Calculated properties

β-gallium(III) oxide (space group #12), Ca-for-Ga substitution (Ca_Ga), charge 0, spin 1/2, on the Ga site with 6 O at a mean 2.00 Å, about C1 symmetry, nucleus: Ca with 6 O at 2.14 to 2.32 Å, part of the defect, 2.32 Å from the atom with the most spin / PBEsol on HSE06 geometries / ⁴³Ca quadrupolar coupling constant CQ -3.29 MHz / atomic spin population (Voronoi partitioning) -0.003 electrons